Computed values

Task: estimate the DFT-LDA result for BeO (P42/mnm) (-3% uniaxial strain along [100], other dimensions held).
Answer: harmonic mean of the directional hole effective masses 2.250 m_e

Q: What does GLLB-SC give for B$_4$P$_3$As (P3m1, trigonal)?
A: The harmonic mean of the directional hole effective masses is 0.336 m_e.

Task: estimate the r2SCAN+D4 result for B$_6$NP$_5$ (Pmm2, orthorhombic) (+3% biaxial strain in the (001) plane, other dimensions held).
Answer: harmonic mean of the directional hole effective masses 0.287 m_e and median optical transition energy 6.467 eV

Q: What does GLLB-SC give for CdBH$_5$ (C2/c, monoclinic) (-1.5% biaxial strain in the (001) plane, other dimensions held)?
A: The harmonic mean of the directional hole effective masses is 1.134 m_e.

Task: estimate the r2SCAN+rVV10 result for C18H12N4 (P-1) (at 1.5 GPa) (remark: doubtful).
Answer: harmonic mean of the directional hole effective masses 0.557 m_e

Task: estimate the r2SCAN+D3(BJ) result for As$_2$S$_2$Se (R$\bar{3}$m, rhombohedral) (-0.75% biaxial strain in the (0001) plane).
Answer: harmonic mean of the directional hole effective masses 0.434 m_e, energy relative to the unstrained structure 1.153 meV atom⁻¹ and direction-averaged in-plane stress σ$_{ip}$ (positive for tension) -1.132 GPa

Task: estimate the rVV10 result for C$_5$H$_4$P$_2$O$_3$Se$_2$ (P$\bar{1}$, triclinic) (at 2 GPa).
Answer: harmonic mean of the directional hole effective masses 1.624 m_e

Task: estimate the r²SCAN result for Zr$_4$Fe$_2$Pt$_2$SbAs$_3$ (C2, monoclinic) (-1.5% biaxial strain in the (100) plane).
Answer: harmonic mean of the directional hole effective masses 1.271 m_e, energy relative to the unstrained structure 7.060 meV atom⁻¹ and direction-averaged in-plane stress σ$_{ip}$ (positive for tension) -4.077 GPa

Q: What does GGA-PBEsol give for Cd$_3$Mg$_2$S$_3$Te$_2$ (I$\bar{4}$m2, tetragonal) (remark: doubtful)?
A: The harmonic mean of the directional hole effective masses is 0.606 m_e.

Task: estimate the rVV10 result for C10H10Br4N2Zn (P21/c) (on the lattice of C10H10Cl4N2Zn) (remark: doubtful).
Answer: harmonic mean of the directional hole effective masses 3.320 m_e

Q: What does r2SCAN+rVV10 give for Zn$_2$SnSiP$_4$ (I$\bar{4}$, tetragonal)?
A: The harmonic mean of the directional hole effective masses is 0.252 m_e.

Task: estimate the r²SCAN result for Sr6N2BiSb (Fm-3m).
Answer: harmonic mean of the directional hole effective masses 0.238 m_e